First-principles data

formula; symmetry; theory; remark; magnetic moment [μB/atom]; experiment
GdPt8Sn; Amm2; DFT-r2SCAN; -; 0.70; -
w-BN; -; DFT-PBE; -; 0.00; -
CaMn2O4; Cmcm; r²SCAN+rVV10; -; 0.00; -
Pt4Ti3Sb4; Amm2; DFT-r2SCAN; -; 0.00; -
NaTcO5P; C2/c; DFT-r2SCAN; -; 0.00; -
PtNiSr3O6; R-3c; r²SCAN+U; -; 0.00; -
NbTi2As3; P6_3/mmc; DFT-r2SCAN; -; 0.00; -
BeB2CN4; I-4; DFT-r2SCAN; -; 0.00; -
Li5SbO5; C2/m; DFT-PBE; -; 0.00; -
Cs2Re2Se5; R-3c; r²SCAN+rVV10; -; 0.00; -
Mn2CoO4; Cmcm; r²SCAN+U; -; 0.71; Mn2CoO4 (spinel): saturation moment per atom 0.014 μB (4 K)
VRbO3; P4mm; DFT-r2SCAN; -; 0.00; -
K2NiF4-type MnSr2O4; -; r²SCAN+U; -; 0.00; -
LaSbTe; P4/nmm; r²SCAN+rVV10; -; 0.00; -
CuYGeH; P-3m1; DFT-r2SCAN; -; 0.00; -
Be3As2; P-4m2; DFT-r2SCAN; -; 0.00; -
NiSc3Si6; Amm2; DFT-r2SCAN; -; 0.00; -
RbSnBSe3; Cm; r²SCAN+rVV10; -; 0.00; -
Be3ScB2; P6/mmm; DFT-r2SCAN; -; 0.00; -
MgLi4SeO6; C2; r²SCANh; -; 0.00; -
Bi2Au3K3; P6_3mc; r²SCAN+rVV10; -; 0.00; -
ReW2TaB4; Pmm2; DFT-r2SCAN; -; 0.00; -
GePN3; Cc; r²SCAN+rVV10; -; 0.00; -
IrMnK2O6; Fm-3m; DFT-r2SCAN; -; 0.05; -
FeCs3Cl5; I4/mcm; r²SCAN+U+rVV10; the magnetic order is undecided; 0.44; -
MgIn2Se2S2; R-3m; DFT-r2SCAN; -; 0.00; -
CaCN2; I4/mcm; DFT-r2SCAN; -; 0.00; -
Re4Rh3Ge; P-6m2; DFT-r2SCAN; -; 0.00; -
Rb2TlScF6; F-43m; DFT-HSE06; -; 0.00; -
Rh2RbSb2; I4/mmm; DFT-r2SCAN; -; 0.00; -
cubic HfCaF6; -; r²SCAN0; -; 0.00; -
KPbBrF2; Cmcm; r²SCAN+rVV10; -; 0.00; -